Computed values

quartz (silica) (space group P3$_{2}$21), Mg–C complex (Mg$_{Si}$–C$_{O}$), charge +1, C1 symmetry, local vibrational mode: the only one, mainly a stretch of O-C by r2SCAN (remark: may lie within the host's longitudinal optical band) → mode kinetic energy fraction on the defect C 0.43, mode kinetic energy fraction on O at 1.35 Å from the defect's C 0.35, vibration angle of the defect's C atom with respect to the c-axis 27 °
baddeleyite-type hafnia, interstitial Ta atom, charge 0, spin 1/2, about C1 symmetry, nucleus: O with 4 Hf at 2.13 to 2.31 Å and 1 Ta at 2.19 Å, 2.19 Å from the atom with the most spin by r²SCAN on HSE06 geometries → oxygen-17 quadrupole coupling constant (QCC) 1.90 MHz, Voronoi atomic spin population ρ 0.012 electrons
a single Ru adatom on W(110) with Sn in a quarter of its top layer by r²SCAN+rVV10 (remark: not checked against measurements; the added element's arrangement is assumed) → minimum activation energy for surface diffusion by hopping 1.511 eV, exchange diffusion barrier with a surface atom 1.678 eV
YAl$_{3}$N$_{4}$ (space group Cm), Cr dopant on an Al site, an ordered alloy, on the 2a site with 4 N neighbours at a mean 1.95 Å by HSE06 → nearest-neighbour Cr–N distance, charge state +3 1.71 angstrom, chromium displacement from the lattice site in the +3 charge state 0.25 angstrom, nearest-neighbour Cr–N distance, charge state +1 1.79 angstrom, chromium displacement from the lattice site in the +1 charge state 0.06 angstrom, nearest-neighbour Cr–N distance, charge state 0 1.88 angstrom, chromium displacement from the lattice site in the 0 charge state 0.08 angstrom
the reaction CHC(O)CCHCHC* → CCHCHCCO* + CH* on Rh(211) by harmonic transition-state theory on rev-vdW-DF2 (remark: this method missed its lab check on barriers) → base-10 logarithm of the forward reaction rate constant in s⁻¹ at 200 °C 4.4, base-10 logarithm of the forward reaction rate constant in s⁻¹ at 300 °C 6.1, base-10 logarithm of the forward reaction rate constant in s⁻¹ at 400 °C 7.2, lg(k$_{rev}$/s⁻¹) at 300 °C, site-normalised, unit coverages 2.9
amorphous InGaZnO4 (cooled at 3 K/ps), Zn atom (bonded to 4 O at 1.93 to 2.13 Å) (the higher in coupling of 2 such), defect-free, quenched sample 2 by r2SCAN (remark: such values missed their lab check; a learned potential made the glass) → electric quadrupole interaction constant C_Q(⁶⁷Zn) 24.1 MHz, EFG asymmetry parameter η 0.69
zinc blende Ga0.75Sc0.25N with Lu on 16.7% of the cation sites, stress-free, one quasi-random Ga28Sc12Lu8N48 cell by LDA (remark: not checked against measurements) → energy difference from the wurtzite phase, E − E$_{wurtzite}$ 68.1 meV per formula unit
In$_{2}$O$_{3}$ in the amorphous state, In atom (bonded to 5 O; 3.69 Å from the defect) at an O vacancy holding one H (charge +1; as H on metal; the missing O was bonded to 3 In; nearest metals In at 2.3 Å, In at 2.7 Å, In at 2.8 Å, In at 2.8 Å and In at 3.6 Å) by LAK on r²SCAN geometries (remark: such values missed their lab check, which had only other elements; a learned potential made the glass) → ¹¹⁵In NQCC (C_Q) 211 MHz
a free-standing (010) film of 6 cation layers cut from polar orthorhombic (Pca21) ZrO2, polar axis c, at +3% biaxial strain, bare by HSE06 on r²SCAN+rVV10 geometries (remark: not checked against measurements; it may have no barrier to the lower form; only metastable; the k-mesh can miss a band edge) → E$_{vac}$ − E$_{VBM}$ averaged over both surfaces 8.13 eV, electron affinity averaged over both surfaces 3.23 eV, theoretical energy gap (counting any surface states) 4.90 eV
the gas-phase silylation TiF4 + Si2Cl6 → Ti(SiCl3)F3 + SiCl3F by PW6B95-D3(BJ)//ωB97X-D3(BJ) (remark: not checked against measurements; a far lower saddle may exist) → singlet TS enthalpy relative to isolated reactants (T = 298 K) 173.2 kJ/mol
thermal ALD of Al3Ti on Al-terminated Al3Ti(110) from TiF4, then Al(CH3)3, then H2, doses: 10 Pa for 2 s then 100 Pa for 10 s then 100 Pa for 10 s, with 5 s purges by a mean-field microkinetic model on optB88-vdW//rev-vdW-DF2 (worse than guessing on published processes) (remark: this model missed its lab check; saturation is unsure, as dense layers rebuild the surface; self-limited growth, off the film's composition, with solid TiC favoured; the outcome rests on a by-product's vapour pressure, which is very unsure) → net areal density of Al atoms added per cycle at 300 °C 0.20 atoms/nm², net areal density of Ti atoms added per cycle at 300 °C 0.18 atoms/nm²
Cl-for-O substitution in amorphous In-Ga oxide with 1 In to every 5 Ga, at an O site originally bonded to Ga at 1.87 Å, Ga at 1.91 Å, Ga at 1.92 Å by DD-PBE0 (remark: a learned potential made the glass; not checked against measurements; one site in one model) → incorporation energy of ½Cl$_{2}$ into the O vacancy (initial charge 0, final charge +1, Fermi energy at the CBM, negative if exothermic) -1.08 eV, incorporation energy of ½Cl$_{2}$ into the O vacancy (initial charge +2, final charge +1, Fermi energy at the CBM, negative if exothermic) -1.71 eV
Σ9 (111)/(-1-15)[1-10] asymmetric tilt grain boundary in fluorite CoSi2 by PBEsol (remark: not checked against measurements; may include another fault beside the boundary; a lower structure may exist) → grain boundary energy 0.941 J/m²
gas-phase Mo–I bond cleavage in MoI⁻ yielding Mo⁻ + I by ωB97M-V//ωB97X-D3(BJ) (remark: not checked against measurements; includes a large, rough spin-orbit shift) → ΔE of dissociation at 0 K 3.34 eV
encounter complex in the gas-phase protolytic reaction of GeCl$_{4}$ with N$_{2}$H$_{4}$ yielding GeCl$_{3}$NHNH$_{2}$ and HCl, singlet by ωB97X-D3(BJ) → Ge-Cl bond length (bond that breaks during the reaction) 2.17 angstrom, Mayer bond index of the Ge-Cl bond that the reaction cleaves 0.97, H-N bond length (bond that breaks during the reaction) 1.02 angstrom, Mayer bond index of the H-N bond that the reaction cleaves 0.98, r(Ge–N) for the bond made in the reaction 2.15 angstrom, germanium-nitrogen bond order from Mayer analysis for the bond that the reaction forms 0.55
AbA BcB AbA BcB polytype of 4-layer WSe$_{2}$, sites lettered from the bottom, anions in capitals, doped by two symmetric gates, carriers at 300 K, atoms held fixed, steps are vacuum above minus below, each extrapolated to the plane midway between the outermost atoms by rev-vdW-DF2 (remark: the same calculation in r2SCAN+rVV10 missed its lab check) → potential jump when doped with 3×10¹³ h⁺/cm² -35.5 mV, potential jump when doped with 1×10¹³ h⁺/cm² -58.3 mV, potential jump when doped with 0.3×10¹³ h⁺/cm² -56.5 mV, Δφ at zero carrier concentration -53.5 mV, potential step at an n-type carrier density of 0.3×10¹³ cm⁻² -54.1 mV, potential step at an n-type carrier density of 1×10¹³ cm⁻² -51.4 mV